First-principles data

At the r2SCAN+U level, Fe₂B₂O₅ [P1̄] shows a density ρ of 3.88 g/cm³ and an E_hull (compound itself excluded from the hull) of 8 meV per atom.
At the r²SCAN level, δ-NbH₂ shows a density ρ of 6.71 g/cm³, a cohesive energy E_c of 3.97 eV/atom and a density of states at the Fermi level of 0.311 per eV per atom. In the lab, it shows a cohesive energy of 4.13 eV per atom.
According to r2SCAN+U, MnSeO₄ [Cmcm] has a density ρ of 4.14 g/cm³ and an E_hull (compound itself excluded from the hull) of 60 meV per atom. Measurements on it find a density of 4.311 g/cm³ (α, NiSO4 type, X-ray density).
According to r2SCAN+rVV10, CsLaTe₂ [R3̄m] has a density ρ of 5.10 g/cm³, an E_hull (compound itself excluded from the hull) of -110 meV per atom and a cohesive energy E_c of 4.26 eV/atom.
According to r2SCAN+U, NaFeF₃ [Cmcm] has a density ρ of 3.85 g/cm³ and an E_hull (compound itself excluded from the hull) of 5 meV per atom.
According to r²SCAN, BaCaTe4 [I422] has a density ρ of 5.30 g/cm³, an E_hull (compound itself excluded from the hull) of 75 meV per atom and a cohesive energy E_c of 3.48 eV/atom.
At the r²SCAN level, Zn₂PN₃ [Cmc2₁] shows a density ρ of 5.40 g/cm³ and a cohesive energy E_c of 4.00 eV/atom.
According to r²SCAN, FeCo₃Ge [R3̄m] has a density ρ of 8.91 g/cm³, an E_hull (compound itself excluded from the hull) of 30 meV per atom, a cohesive energy E_c of 4.68 eV/atom and a density of states at the Fermi level of 0.35 per eV per atom.